DFT results

Crystal & Symmetry & Functional & ΔE$_{coh}$ (DMC − DFT) [eV atom⁻¹] \\
\hline
NaMgH$_{3}$ (sodium magnesium hydride) & Pnma, No. 62 & diffusion Monte Carlo on cohesion (with LDA's fixed nodes, against r2SCAN) & -0.01 \\
Ba2Ca2As2O & I4/mmm & diffusion Monte Carlo on cohesion (with LDA's fixed nodes, against r2SCAN+rVV10) & -0.32 \\
itsiite (B$_{2}$Ba$_{2}$CaO$_{14}$Si$_{4}$) & - & diffusion Monte Carlo on cohesion (with LDA's fixed nodes, against r2SCAN) & 0.03 \\
Mg$_{3}$S$_{2}$Se & P$\bar{3}$m1, No. 164 & diffusion Monte Carlo on cohesion (with LDA's fixed nodes, against r2SCAN) & -0.03 \\
BaO$_{9}$Si$_{4}$ & P$\bar{6}$c2, No. 188 & diffusion Monte Carlo on cohesion (with LDA's fixed nodes, against r2SCAN+rVV10) & -0.16 \\
potassium strontium beryllium fluoride (K$_{2}$SrBe$_{2}$F$_{8}$) & R$\bar{3}$m, No. 166 & diffusion Monte Carlo on cohesion (with LDA's fixed nodes, against r2SCAN) & -0.01 \\
Sr$_{3}$(BO$_{3}$)$_{2}$ (strontium orthoborate) & R$\bar{3}$c, No. 167 & diffusion Monte Carlo on cohesion (with LDA's fixed nodes, against r2SCAN) & -0.10 \\
Ba$_{2}$IKO$_{6}$ & Fm$\bar{3}$m, No. 225 & diffusion Monte Carlo on cohesion (with LDA's fixed nodes, against r2SCAN) & -0.10 \\
calcium beryllium oxide (Ca$_{12}$Be$_{17}$O$_{29}$) & F$\bar{4}$3m, No. 216 & diffusion Monte Carlo on cohesion (with LDA's fixed nodes, against r2SCAN) & -0.20 \\
sodium calcium chloride (NaCaCl$_{3}$) & R$\bar{3}$, No. 148 & diffusion Monte Carlo on cohesion (with LDA's fixed nodes, against r2SCAN+rVV10) & -0.12 \\
strontium aluminum nitride (Sr$_{3}$Al$_{3}$N$_{5}$) & P$\bar{1}$, No. 2 & diffusion Monte Carlo on cohesion (with LDA's fixed nodes, against r2SCAN) & -0.07 \\
Al$_{4}$O$_{8}$Si & C2/m, No. 12 & diffusion Monte Carlo on cohesion (with LDA's fixed nodes, against r2SCAN) & 0.02 \\
strontium calcium phosphide (SrCa$_{2}$P$_{2}$) & P$\bar{3}$m1, No. 164 & diffusion Monte Carlo on cohesion (with LDA's fixed nodes, against r2SCAN+rVV10) & -0.32 \\
CN$_{4}$Si$_{2}$ & Aea2, No. 41 & diffusion Monte Carlo on cohesion (with LDA's fixed nodes, against r2SCAN) & 0.02 \\
calcium magnesium phosphide (CaMg$_{2}$P$_{2}$) & P$\bar{3}$m1, No. 164 & diffusion Monte Carlo on cohesion (with LDA's fixed nodes, against r2SCAN) & -0.16 \\
anti-Ruddlesden–Popper Ba4As2O & I4/mmm & diffusion Monte Carlo on cohesion (with LDA's fixed nodes, against r2SCAN+rVV10) & -0.34 \\
xenotime-type scandium phosphate & - & diffusion Monte Carlo on cohesion (with LDA's fixed nodes, against r2SCAN) & 0.04 \\
rock-salt barium sulfide & Fm$\bar{3}$m, No. 225 & diffusion Monte Carlo on cohesion (with LDA's fixed nodes, against r2SCAN) & -0.12 \\
Sr$_{3}$Al$_{2}$O$_{6}$ (tristrontium aluminate) & R$\bar{3}$, No. 148 & diffusion Monte Carlo on cohesion (with LDA's fixed nodes, against r2SCAN) & -0.07 \\
C$_{6}$H$_{5}$N$_{3}$ & P2$_{1}$/c, No. 14 & diffusion Monte Carlo on cohesion (with LDA's fixed nodes, against r2SCAN) & -0.03 \\
As$_{2}$Na$_{8}$Te & R$\bar{3}$m, No. 166 & diffusion Monte Carlo on cohesion (with LDA's fixed nodes, against r2SCAN) & 0.04 \\
ABW-type AlO$_{4}$RbSi & - & diffusion Monte Carlo on cohesion (with LDA's fixed nodes, against r2SCAN) & 0.06 \\
potassium magnesium phosphide (KMgP) & P4/nmm, No. 129 & diffusion Monte Carlo on cohesion (with LDA's fixed nodes, against r2SCAN+rVV10) & -0.16 \\
(C4H6O4)(CH4ON2) & C2/c & diffusion Monte Carlo on cohesion (with LDA's fixed nodes, against r2SCAN+rVV10) & -0.02 \\